First-principles data

formula	space group	system	theory	remark	result
gas-phase DEA reaction CClBr + e⁻ → CCl + Br⁻	-	-	ωB97M-V//ωB97X-D3(BJ)	not checked against measurements	thermochemical threshold energy at 0 K -0.67 eV
H-covered Si(001)-2×1 with rebonded SB steps	-	reaction SnH4(g) + H* → SnH3* + H2(g) (exchange with a surface group; the two bonds swap partners) at a surface Si atom that is rebonded to a step, 4.73 nm² cell	r2SCAN+rVV10	-	Sn-Si distance at the transition state (a bond that the reaction forms) 3.61 Å; H-H distance at the transition state (a bond that the reaction forms) 0.80 Å; Sn-H distance at the transition state (a bond that the reaction breaks) 2.38 Å; Si-H distance at the transition state (a bond that the reaction breaks) 2.37 Å; lower bound on the transition state's imaginary frequency 291 cm-1
polar Pca2₁ phase of HfO2 with 6.25 cat.% Ce	-	clamped to the polar phase's (001) plane at +2% biaxial strain, in its own lowest orientation, one quasi-random Hf30Ce2O64 cell	r²SCAN	not checked against measurements	energy relative to the polar Pca21 film -13.2 meV per formula unit
aqueous [Co(C6H4NO2)(H2O)4]⁺	-	octahedral, quartet, ligand bound by 1 carboxyl O and 1 ring N; ligand, in any protonation state: picolinate	B3LYP-D4/C-PCM with no outer waters	-	highest harmonic wavenumber 3832 cm-1
OH adsorbed on Rh(111) already carrying 7.9 O adatoms per square nanometre	-	1.01 nm² cell	rev-vdW-DF2	the layer rearranges into a higher form than its reference, and a lower one may exist; the search may have missed a lower arrangement of the layer	shortest bond from adsorbate O to surface Rh 2.09 Å; O-H bond length within the adsorbate 0.98 Å
Pca2_1 Hf0.5Zr0.5O2 (011) slab in vacuum (8 cation layers)	-	polar axis c, Hf and Zr in alternate planes, in-plane lattice relaxed, with areas as cut, bare, faces named by its polarization as cut	r2SCAN+rVV10	not checked against measurements; the film left that phase as it relaxed, and what it became depends on the search	effective coordination number in cation layer 7 (counted from the polarization's positive face) 6.7; effective coordination number in cation layer 8 (counted from the polarization's positive face) 5.9
Si on an outer site of N in free-standing monolayer WSi2N4	-	-	r2SCAN+rVV10	depends on the cell's size; not checked against measurements	formation energy when neutral (from diamond-structure Si and N2 gas) 5.39 eV
ZnInGaO4	R3m	Gd on In's site	DD-RSH-CAM	not converged with the cell's size; the carriers may be the host's own; a charge may not be stable	zero phonon line (electron capture at charge +1) 3.35 eV; relaxation energy (electron capture at charge +1) 1.33 eV; mean phonon energy (electron capture at charge +1) 40 meV; lower bound on the Huang Rhys factor (electron capture at charge +1) 33.0; classical barrier to nonradiative capture (electron capture at charge +1) 0.77 eV; emission peak if radiative (electron capture at charge +1) 2.02 eV
single Sc atom on freestanding monolayer 1H-WSe2 with a V_W defect	-	at the transition state for passing through	r2SCAN+rVV10	-	height above the sheet's mid-plane 2.43 Å; Bader charge of Sc 1.66 e; Hirshfeld moment of Sc 0.08 μB; net spin moment 3 μB; shortest Sc-Se distance 2.43 Å; deformation energy of the sheet 0.97 eV
amorphous SiO2 with 4.1 OH per 100 Å² of surface	-	reaction Mo(CO)6 → Mo(CO)5* + CO at a full inhibitor layer of benzotriazole (bound by benzotriazole + OH* → C6H4N3* + H2O; 2.1 per nm²), 1.45 nm² cell, gas at 10 Pa	transition-state theory on ωB97M-V//r2SCAN+rVV10	not checked against measurements; one patch of a glass that a learned potential made; the slab has a lower form; with estimated vibrations	log10 of the net rate per site in s⁻¹, ignoring competing reactions (150 °C) -7.9; log10 of the net rate per site in s⁻¹, ignoring competing reactions (250 °C) -6.5; log10 of the net rate per site in s⁻¹, ignoring competing reactions (350 °C) -5.5
O2_Se in free-standing monolayer 1T-ZrSe2	-	-	rev-vdW-DF2	a shallow level, mostly set by the cell's size; depends on the cell's size; one charge is never the lowest in HSE06 (negative U); such values missed their lab check	transition level above valence band (-1/-2) 0.41 eV; transition level below conduction band (-1/-2) 0.05 eV; transition level relative to the vacuum level (-1/-2) -5.35 eV
interstitial hydrogen in amorphous indium gallium zinc oxide (In:Ga:Zn = 3:2:1)	-	mean over O sites bonded to 1 In + 2 Ga + 1 Zn	r²SCAN	a learned potential made the glass; not checked against measurements	energy relative to the average O site (charge +1) 0.12 eV
clean Ru(0001) surface	-	Al atom (in C4H10AlO; bonded to O and C, and to 2 Ru of the surface) of reacted AlMe2(OiPr) (split into C4H10AlO (on Ru) and CH3 (on Ru)), coverage 0.99 per nm²	PBEsol ΔSCF on r2SCAN+rVV10 geometries	not checked against measurements; other products may be lower	core-level Al 2p3/2 binding-energy shift (relative to Al bonded to O and 2 C in gaseous AlMe2(OiPr), after adding the adsorbate-free surface's work function) -1.66 eV
In-Ga-Zn oxide (amorphous, 3:1:1 metal atomic ratio)	-	O atom (neighbours In at 2.11 Å (which has 6 O), In at 2.13 Å (6 O), In at 2.19 Å (6 O), In at 2.37 Å (6 O)), defect-free, quenched sample 3, 1 eV broadening, energy scale calibrated to ZnO's measured peak	r2SCAN with a full core hole	such values missed their lab check; a learned potential made the glass	onset of the O K-edge absorption (where the cross-section reaches 0.25 Mb) 531.60 eV; centroid of the O K-edge absorption (over 528 to 548 eV) 538.46 eV; peak energy of the O K-edge absorption (1st of 4 peaks) 533.4 eV; peak energy of the O K-edge absorption (2nd of 4 peaks) 537.6 eV; peak energy of the O K-edge absorption (3rd of 4 peaks) 541.3 eV; peak energy of the O K-edge absorption (4th of 4 peaks) 545.6 eV
lone Rh ad-atom directly on TaC(100), with no layer in between	-	-	RPBE	the same calculation in r2SCAN+rVV10 missed its lab check on barriers	hopping diffusion barrier in the easiest direction 0.405 eV
gas-phase electron-impact dissociative ionization Mo(CO)4(PF3) + e⁻ → PF3⁺ + Mo(CO)4 + 2e⁻	-	-	PBE0-D3(BJ)//ωB97X-D3(BJ)	not checked against measurements	thermochemical threshold energy at 0 K 12.74 eV